1. pristine (001) facet of C54-type TiSi₂, surface Ti atom (bonded to H and 8 Si, and to C and Si of the adsorbate; level with the adsorbate-free surface's top heavy atom) beside reacted SiMe3(OMe) (split into C3H9Si (on Si and Ti) and CH3O (on Ti)), surface coverage 0.64 nm⁻²: PBEsol ΔSCF on r2SCAN+rVV10 geometries (remark: its lab check passed, but had no case like this; the thin slab distorts; the surface is metastable, as it has a lower form; other products may be lower) Ti 2p3/2 BE shift from the substrate signal 0.46 eV
2. amorphous Ga-Zn oxide (Ga:Zn = 5:1), O atom (bonded to 3 Ga; 2.71 Å from the defect) at an O vacancy with one H 4.0 Å away (charge +1; as H on metal; the missing O was bonded to 3 Ga; the metals nearest to the vacant site are Ga at 1.7 Å, Ga at 2.1 Å, Ga at 2.4 Å, Ga at 3.0 Å and Ga at 3.4 Å): DFT-r2SCAN (remark: not checked against measurements; a learned potential made the glass; includes a lasting rearrangement of the glass; without the cell's charged background, about 0.2 eV higher per unit of positive charge; with the core hole its sign may differ) initial-state O 1s core-level binding energy shift relative to the O average in the defect-free film 0.69 eV, initial-state ΔBE(O 1s) vs. the same atom without the defect -0.06 eV